First-principles data

formula	system	method	remark	passivation reaction energy (negative if exothermic) exchanging atoms with F2 molecules (Fermi level at mid-gap of amorphous InGaZnO4) [eV]	passivation reaction energy (negative if exothermic) from HF, releasing 1/2 H2 (Fermi level at mid-gap of amorphous InGaZnO4) [eV]
C on O's site with added F near the interface of amorphous SiO2 on amorphous InGaZnO4 (model 2)	3.7 Å into the amorphous InGaZnO4 from interface 1	HISS	one site in one model; includes a wider rearrangement of the stack; an unsure charge correction; not checked against measurements	-3.29	-0.25